Simulation summary

With MACE-MPA-0 (machine-learned potential), we obtain for tetragonal Pt₉AlSn₂ (space group P4/mmm) (remark: without LO-TO splitting) a top zone-centre optical mode of 238 1/cm. Calculations on tetragonal Pb₂Sn₂SSe₃ (space group P4mm) with DFT (r2SCAN) (remark: without LO-TO splitting) yield a top zone-centre optical mode of 195 1/cm. With CHGNet 0.3.0+D3(BJ) (machine-learned potential), we obtain for orthorhombic C₆H₁₅Cl₃CuN₂O (space group Pna2₁) (pressure: 0.5 GPa) (remark: without LO-TO splitting) a top zone-centre optical mode of 3253 1/cm. With DFT (PBEsol), we obtain for TaRh5 (space group Cmmm) (remark: without LO-TO splitting) a top zone-centre optical mode of 249 1/cm.